Simulation summary

At the r2SCAN level, Y2Zn3 [Immm, orthorhombic] shows a rigidity modulus of 33 GPa and an elastic modulus (E) of 85 GPa.

According to r2SCAN, the CaMn2As2 (20-21) surface [P-3m1, trigonal] has an E_surf of 0.89 J m-2.

At the Boltzmann equation in r²SCAN+rVV10 level, magnesium orthogermanate [Fd-3m, cubic] shows an off-diagonal fraction κOD/κL at 300 K (BTE, r2SCAN) of 1.90 %, a max-to-min anisotropy ratio of the phonon thermal conductivity at 300 K from r²SCAN BTE calculations of 1.00, a lowest principal lattice thermal conductivity at 300 K from the phonon Boltzmann equation with r2SCAN force constants of 37.02 W m⁻¹ K⁻¹, an average phonon linewidth-to-frequency ratio at 300 K from the Boltzmann transport equation with r2SCAN of 0.71 % and an average κL at 300 K (BTE, r2SCAN) of 37.02 W m⁻¹ K⁻¹.

At the r²SCAN+U level, MgMo2O4 [Fd-3m, cubic] (temperature: 300) (remark: without scattering by spins) shows a largest eigenvalue of κ_lat (r2SCAN+U, phonon BTE, T = 300 K) of 19.00 W m⁻¹ K⁻¹, an average κL at 300 K without isotope scattering (r2SCAN+U, phonon BTE) of 18.44 W m⁻¹ K⁻¹, an a-axis lattice thermal conductivity κ_lat at 300 K (r2SCAN+U, phonon BTE) of 16.95 W m⁻¹ K⁻¹, a lattice thermal conductivity along the b axis at 300 K (BTE, r2SCAN+U) of 16.95 W m⁻¹ K⁻¹ and a κL along c at 300 K (r2SCAN+U, phonon BTE) of 19.00 W m⁻¹ K⁻¹.

At the r²SCAN+D4 level, the Li2SiSe3 (100) surface [Cmc21, orthorhombic] shows an E_surf of 0.29 J m-2.

According to r2SCAN, TiVS3 [P21/m, monoclinic] has a volumetric mass density of 3.69 g cm⁻³, a decomposition energy (negative if stable) of 52 meV per atom, an atomization energy per atom of 5.06 eV atom⁻¹ and a D(EF) of 0.25 per eV per atom.

According to r2SCAN, tribarium silicate [I4/mcm, tetragonal] has a volumetric mass density of 5.75 g cm⁻³, a decomposition energy (negative if stable) of -5 meV per atom and an atomization energy per atom of 5.93 eV atom⁻¹.

Experimentally, BaZn2Sb2 (Pnma) has a thermal conductivity of 1.6 W/(m K) (polycrystal, p-type). At the Boltzmann equation in PET-MAD, on a structure that the potential relaxed and DFT didn't level, BaZn2Sb2 [Pnma, orthorhombic] (temperature: 300) shows a direction-averaged lattice thermal conductivity at 300 K from the phonon BTE with a machine-learning interatomic potential of 1.11 W m⁻¹ K⁻¹, a phonon thermal conductivity in the direction of highest conductivity at 300 K from Boltzmann transport calculations with an ML potential of 1.59 W m⁻¹ K⁻¹, a Boltzmann-transport lattice thermal conductivity κl along the poorest-conducting direction at 300 K from a machine-learned force field of 0.85 W m⁻¹ K⁻¹, a κL,max/κL,min at 300 K (MLIP, BTE) of 1.88, an orientation-averaged phonon thermal conductivity at 300 K excluding phonon-isotope scattering (BTE with MLIP force constants) of 1.12 W m⁻¹ K⁻¹ and an average phonon broadening relative to mode frequency at 300 K from the BTE with a machine-learning force field of 2.49 %.